First-principles data

At the rVV10 level, a B20 cobalt monosilicide(001) slab (4.4-Å-thick slab) shows a work function of 4.79 eV. Experiment gives CoSi (P213) a work function of 4.87 eV (polycrystal).